We ran hybrid DFT (HSE06) on O interstitial near the amorphous HfO2/amorphous InGaZn4O7 interface (0.5 Å into the amorphous InGaZn4O7 from interface 1, bonded to 2 O at charge +2, bonded to 2 Hf + 1 Zn at charge -2) (remark: one site in one model; a metastable level; includes a wider rearrangement of the stack; the defect moves or rebonds away from this site; this method missed its lab check) and found that its ε(-1/-2) − E_VBM, a-InGaZn4O7 is 1.71 eV, its EC − Et (-1/-2, a-InGaZn4O7) is 0.77 eV, its ε(-1/-2) − E_VBM, a-HfO2 is 1.45 eV and its EC − Et (-1/-2, a-HfO2) is 4.11 eV. When O-site N near the a-Al2O3/a-InGaZn4O7 interface (0.8 Å into the amorphous Al2O3 from interface 1, at a site bonded to 2 Al + 1 Zn) is calculated with DFT (r2SCAN) (remark: one site in one model; one charge is only metastable; the same calculation in HSE06 missed its lab check), the ε(0/-1) − E_VBM, a-InGaZn4O7 is 1.40 eV.